DFT results

- tetragonal lanthanum copper oxide (La4Cu2O) (I4/mmm), (101) face: DFT-r2SCAN vacuum work function 2.6 eV
- tetragonal RbTl2Sn2 intermetallic (I4/mmm), (110) face: r2SCAN+rVV10 vacuum work function 3.7 eV
- orthorhombic LiSrIn4 intermetallic (Cmcm), (112) face: DFT-r2SCAN vacuum work function 3.5 eV
- tetragonal Fe4Al intermetallic (I4/m), (310) face: DFT-r2SCAN vacuum work function 4.3 eV